* Sr$_{3}$ZnNb$_{2}$O$_{9}$ (01$\bar{1}$1) surface (space group P$\bar{3}$m1), Sr$_{3}$O$_{3}$ termination above ZnNb$_{2}$O$_{6}$, from the bulk band edges: r2SCAN EA 1.22 eV